{"compound": "Sc2FeS4", "space_group": "I41/amd", "system": "neutral Cu interstitial, 28-atom cell, from the pure elements", "method": "PBEsol", "formation energy [eV]": 0.12}
{"compound": "TiWCo4", "space_group": "P-6m2", "system": "neutral Co vacancy (site 3 of 3), 36-atom cell, from the pure elements", "method": "PBEsol", "formation energy [eV]": 1.84}
{"compound": "NbW3Se5Te3", "space_group": "Cm, #8", "system": "neutral Te vacancy (site 3 of 3), 24-atom cell, μ_i = μ_i(pure element)", "method": "rVV10", "remark": "doubtful: it relaxed to a cell whose proportions differ from the given one's by over 8%", "formation energy [eV]": 2.21}
{"compound": "NaBaHgBi", "space_group": "F-43m", "system": "neutral Ba vacancy, 32-atom cell, from the pure elements", "method": "PBEsol", "formation energy [eV]": 3.01}
{"compound": "In3Ga3Al2N8", "space_group": "Pm", "system": "neutral In-on-Ga antisite (site 3 of 3), 32-atom cell, from the pure elements", "method": "PBEsol", "formation energy [eV]": 1.22}
{"compound": "HfNb5C4", "space_group": "P-1, #2", "system": "neutral interstitial Hf, 30-atom cell, μ_i = μ_i(pure element)", "method": "r2SCAN", "remark": "doubtful: a label or description may not fit the structure that was computed", "formation energy [eV]": 4.94}
{"compound": "AlNbCN", "space_group": "P3m1, #156", "system": "neutral N-on-Al antisite (next to 4 C), 36-atom cell, μ_i = μ_i(pure element)", "method": "PET-OMat-S (machine-learned potential)", "formation energy [eV]": 4.81}
{"compound": "La2Pt3AgSn4", "space_group": "P-4m2", "system": "neutral La vacancy, 30-atom cell, from the pure elements", "method": "HSE06", "remark": "doubtful: it includes the strain energy of another functional's geometry", "formation energy [eV]": 4.58}
{"compound": "In4Al4As3Sb5", "space_group": "Cm, #8", "system": "neutral interstitial In, 32-atom cell, μ_i = μ_i(pure element)", "method": "r²SCAN+rVV10", "remark": "doubtful: it includes the strain energy of another functional's geometry", "formation energy [eV]": 2.86}
{"compound": "Y5Ir2In4", "space_group": "Pbam", "system": "neutral In-on-Ir antisite, 44-atom cell, from the pure elements", "method": "r²SCAN+SOC", "remark": "doubtful: it includes the strain energy of another functional's geometry", "formation energy [eV]": 0.99}
{"compound": "Zr2Sn3S3Se7", "space_group": "Cm, #8", "system": "neutral F interstitial defect, 30-atom cell, μ_i = μ_i(pure element)", "method": "SG4", "remark": "doubtful: it includes the strain energy of another functional's geometry", "formation energy [eV]": -2.86}
{"compound": "Ca6Zn5Ga", "space_group": "Cmmm, #65", "system": "neutral Ca vacancy (next to 1 Ga and 7 Zn), 36-atom cell, μ_i = μ_i(pure element)", "method": "r2SCAN", "formation energy [eV]": 1.58}